At the r2SCAN+rVV10 level, BaAsSe$_3$ in P2$_1$/c shows a computed electronic band gap of 1.84 eV.